Simulation summary

r2SCAN meta-GGA run on Sn5Ge8Si in Cm, indium atom occupying a tin lattice site (site 2 of 5), 1 in 15 finished: substitution energy = 0.24 eV
HSE06 hybrid DFT run on tetragonal VIr, molybdenum atom occupying an iridium lattice site, 1 in 16 finished: substitution energy = 0.74 eV
HSE06 hybrid DFT run on In3Ga3SSe5, lead atom occupying a gallium lattice site (next to 1 In, 2 S and 1 Se) in a sheet, 1 in 9 (remark: doubtful: it includes the strain energy of another functional's geometry) finished: substitution energy = 1.61 eV
BLYP run on PuH3 (plutonium trihydride) in P63/mmc, hafnium atom occupying a plutonium lattice site, 1 in 6 (remark: not the ground state; doubtful: it includes the strain energy of another functional's geometry) finished: substitution energy = 0.38 eV